Simulation summary

Calculations on boron nitride (BN) (P$\bar{6}$m2, hexagonal) with LDA yield a formation energy of -1.5 eV per atom. As measured, BN (hexagonal, P63/mmc) has a formation enthalpy of -60.2 kcal/mol (298 K, fluorine combustion calorimetry).

Calculations on the (010) surface of HfZrO4 (Pmmn) (3.6 Å film) with PBEsol yield a calculated band gap of 3.6 eV.

Calculations on W$_3$Al (Immm, orthorhombic) with PBE yield a density of states within about 0.4 eV of the Fermi level of 0.623 states/eV per atom.

With PBE, we obtain for a (0 1 0)-oriented surface of MnP-type zirconium monotelluride (film 5.7 angstroms in thickness) a density of states within about 0.2 eV of the Fermi level of 0.809 states/eV per atom.

With PET-OMat-S (machine-learned potential), we obtain for a (11$\bar{2}$0)-oriented surface of FeNiAs$_4$ (R$\bar{3}$m, rhombohedral) (film 6.1 angstroms in thickness) a surface energy of 0.6 J/m².

Calculations on the (010) surface of beta-Mn2V2O7 (C2/m) (12.8 Å film) with r2SCAN yield an ionization energy of 5.2 eV. In the lab, Mn2V2O7 (phase not stated) shows an ionisation energy of 5.5 eV (film, UPS).

With PBE+rVV10L, we obtain for a (0001)-oriented surface of 4H-silver (P6$_3$/mmc, hexagonal) (film 4.7 angstroms in thickness) (remark: doubtful) a density of states within about 0.2 eV of the Fermi level of 0.298 states/eV per atom.

With rev-vdW-DF2, we obtain for a sheet of SnPtS$_2$Se$_2$ (C2/m, monoclinic) (1-layer) an ionization energy of 5.6 eV.

Calculations on a (1 0 0)-oriented surface of AgNiIn (I4mm, tetragonal) (film 6.3 angstroms in thickness) with LDA yield a density of states within about 0.2 eV of the Fermi level of 0.593 states/eV per atom.

Calculations on CaCd$_2$P$_2$ (P$\bar{3}$m1, trigonal) with PET-OMat-S (machine-learned potential) yield a formation energy of -0.6 eV per atom.

Calculations on a (11$\bar{2}$0)-oriented surface of CaZrSb$_2$ (R$\bar{3}$m, rhombohedral) (film 6.3 angstroms in thickness) with PBE yield a work function of 4.0 eV.

With PBEsol, we obtain for a (0 0 1)-oriented surface of NiFe (C2/m, monoclinic) (film 8.5 angstroms in thickness) a surface energy of 2.7 J/m².

With PBE, we obtain for a (0 1 0)-oriented surface of monoclinic zirconia (film 10.5 angstroms in thickness) an ionization energy of 3.6 eV.

Calculations on a (0 1 0)-oriented surface of SnSi$_2$Ge$_3$ (Imm2, orthorhombic) (d$_{slab}$ = 6.0 Å, hydrogen termination) with PBEsol (remark: doubtful: it includes the strain energy of another functional's geometry) yield a surface energy relative to the bulk and H2 molecules of 0.251 J/m².

Calculations on Zr substituting for Ti in β-TiCl3 (P63/mcm) (25% Zr) with PBE+D3(BJ) yield a lattice constant a of 6.224 Å, a lattice constant c of 5.750 Å, a mean distance from the doped site to its 6 nearest neighbours of 2.504 Å and a change in volume per atom of 3.362 %.

With PBEsol, we obtain for the (100) surface of BaZn2P2 (I4/mmm) (5.9 Å film) a work function of 3.8 eV.

Calculations on SnGeSe2 (P21/m) with r2SCAN+rVV10 yield a volume of 26 Å³ per atom.

Calculations on a sheet of ordered Ge$_{0.5}$Si$_{0.5}$CrSe$_3$ with PBE yield an electron affinity of 4.7 eV.

Calculations on a neutral selenium vacancy defect (Vac$_{\mathrm{Se}}$) in a sheet of ordered GaSe$_{0.5}$S$_{0.5}$ (supercell size: 48 atoms, reference: pure elements) with PBE yield a formation energy of 2.1 eV.

Calculations on a sheet of ordered W$_{0.5}$Mo$_{0.5}$Se$_2$ (Pmma, orthorhombic) (thickness of 2 layers) with optB88-vdW yield a hole mass (harmonic mean over directions) of 1.292 m_e.

Calculations on a (11$\bar{2}$0)-oriented surface of TiTa$_3$C$_3$ (R3m, rhombohedral) (film 4.6 angstroms in thickness) with PBE (remark: doubtful: it includes the strain energy of another functional's geometry) yield a surface energy of 3.5 J/m².

With PBE, we obtain for In$_3$PAsSb (P3m1, trigonal) a calculated band gap of 0.0 eV.

Calculations on a (11$\bar{2}$0)-oriented surface of ZnSiSb$_2$ (R3m, rhombohedral) (film 4.3 angstroms in thickness) with PET-OMat-S (machine-learned potential) yield a surface energy of 0.4 J/m².

With PET-OMat-S (machine-learned potential), we obtain for TiWAlC (P$\bar{3}$m1, trigonal) a shear modulus (Hill average) of 109.1 GPa, a Young's modulus (Hill average) of 266.3 GPa, an elastic constant C11 of 286.6 GPa, an elastic constant C12 of 70.18 GPa, an elastic constant C13 of 102.7 GPa and an elastic constant C33 of 311.5 GPa.

With LDA, we obtain for a sheet of ordered Hf$_{0.5}$Ti$_{0.5}$SeTe (Pm, monoclinic) (thickness of 2 layers) a density of states within about 0.2 eV of the Fermi level of 0.305 states/eV per atom.

With PBE, we obtain for a (11$\bar{2}$0)-oriented surface of ordered In$_{0.4}$Al$_{0.6}$As$_{0.2}$Sb$_{0.8}$ (R3m, rhombohedral) (film 6.7 angstroms in thickness) a surface energy of 0.4 J/m².

Calculations on a neutral Co vacancy (site 2 of 3) in ScCo6InN2 (P4/mmm) (40-atom cell) with PBEsol yield a mean outward shift of the defect site's first shell of neighbours of 0.033 Å and a largest shift of a host atom of 0.101 Å.

Calculations on a (0 1 0)-oriented surface of Ti$_3$MoN$_2$ (Imm2, orthorhombic) (film 6.3 angstroms in thickness) with PBE yield a calculated band gap of 0.0 eV.

Calculations on a (0 0 1)-oriented surface of magnesium metagermanate (MgGeO$_3$) (C2/m, monoclinic) (film 22.9 angstroms in thickness) with PBE yield an electron affinity of 4.8 eV.

With r2SCAN, we obtain for a neutral Ge vacancy in rutile GeO2 (P42/mnm) (24-atom cell) a mean outward shift of the defect site's first shell of neighbours of 0.076 Å and a largest shift of a host atom of 0.084 Å.

Calculations on a chlorine-for-tellurium substitution (Cl$_{\mathrm{Te}}$) in In$_2$CTe (R3m, rhombohedral) (1 of 7 replaced) with PBEsol yield a substitution energy of -0.5 eV.

With r2SCAN, we obtain for a neutral scandium vacancy defect (Vac$_{\mathrm{Sc}}$) (3-fold site) in Sr$_2$Sc$_2$CAs$_2$ (P$\bar{6}$m2, hexagonal) (periodic cell with 28 atoms) (remark: doubtful: the cell, or its vacuum, may be too small for this result) a density of states within about 0.4 eV of the Fermi level of 0.400 states/eV per atom.